DFT results

Ge2PtS2Te2, neutral Ge vacancy in a sheet, 35-atom cell, from the pure elements; r2SCAN+D3(BJ)-ATM (remark: doubtful: it includes the strain energy of another functional's geometry); E_f 2.53 eV
yttrium rhodium silicide Y2Rh3Si [P63/mmc], neutral Rh_Y center, 36 atoms per supercell, pure elements as reference; GGA-PBEsol; E_f 1.79 eV
ordered Ga0.875Al0.125P [R3m], neutral V_Ga center (site 4 of 7), 48 atoms per supercell, pure elements as reference; r²SCAN; E_f 4.88 eV
cesium silver chloride CsAgCl3 [I4/mmm], neutral Ag_Cl center (5-fold site), 40 atoms per supercell, pure elements as reference; AM05 (remark: doubtful: it includes the strain energy of another functional's geometry); E_f 1.47 eV
TaPtSSe3 [P3m1], neutral V_Se center (site 3 of 3), 24 atoms per supercell, pure elements as reference; rev-vdW-DF2 (remark: doubtful: it includes the strain energy of another functional's geometry); E_f 1.66 eV
potassium copper hydride KCuH2 [C2/m], neutral V_Cu center, 32 atoms per supercell, pure elements as reference; rMS-RPBEl (remark: doubtful: it includes the strain energy of another functional's geometry); E_f 1.10 eV
ordered In0.5Al0.5Se [Cc], neutral V_In center, 32 atoms per supercell, pure elements as reference; GGA-PBEsol; E_f 0.74 eV
LiAcSbH [P3m1], neutral V_Ac center, 32 atoms per supercell, pure elements as reference; GGA-PBEsol; E_f 6.74 eV
CdRhF6 [R-3], neutral Rh interstitial, 32-atom cell, from the pure elements; GGA-PBEsol; E_f 0.32 eV
copper nickel iridium sulfide CuNiIrS4 [Imma], neutral Ni_Ir center, 28 atoms per supercell, pure elements as reference; PET-OMat-S (machine-learned potential); E_f 0.29 eV
Nb2CSb [R-3m], neutral V_Nb center, 28 atoms per supercell, pure elements as reference; PET-OMAD-S (machine-learned potential); E_f 2.72 eV
intermetallic Zr2Zn3 [P4/mbm], neutral Zr_i center, 30-atom simulation cell, Zr-rich chemical potentials; optB88-vdW (remark: doubtful: it includes the strain energy of another functional's geometry); E_f 0.94 eV
Mg2Zn5STe6 [R3m], neutral V_Te center (site 6 of 6), 42 atoms per supercell, pure elements as reference; SevenNet-0+D3(BJ) (machine-learned potential); E_f 2.91 eV
Ca2GeS4 [P21], neutral V_S center (site 1 of 4), 28 atoms per supercell, pure elements as reference; rMS-RPBEl (remark: doubtful: it includes the strain energy of another functional's geometry); E_f 1.63 eV
La8As3P3N [R-3m], neutral As vacancy, 30-atom cell, from the pure elements; HSE (remark: doubtful: it includes the strain energy of another functional's geometry); E_f 3.36 eV
lanthanum lead chloride La2PbCl2 [P-3m1], neutral V_Pb center, 30 atoms per supercell, pure elements as reference; r2SCAN+rVV10; E_f 3.56 eV